| formula | system | theory | remark | result |
|---|---|---|---|---|
| gas-phase dissociation CoCp(CO)(NH3)⁺ → CoCp(NH3) + CO⁺ | - | ωB97M-V//ωB97X-D3(BJ) | not checked against measurements; the double hybrid and the other functionals disagree | dissociation energy D_0 9.42 eV |
| Nb2Br10(s) → Nb2Br10(g) | molecular crystal, SG P-1, 1 f.u./primitive cell | r2SCAN-D4//rev-vdW-DF2 | the same calculation in rev-vdW-DF2 missed its lab check on differences between like compounds | electronic sublimation energy (no vibrational corrections) 120.1 kJ mol⁻¹; Δ_subH at 298 K 115.2 kJ mol⁻¹; dispersion component (D4) of the static energy of sublimation 76.6 kJ mol⁻¹ |